Calculated properties

tetragonal ZrGeO4 (P4/nbm, #125)
functional: SevenNet-l3i5 (machine-learned potential)
remark: doubtful: the cell and its end members may not have kept one structure
mixing enthalpy with respect to Pbcn GeO2 and Pbcn ZrO2: -20.56 meV/atom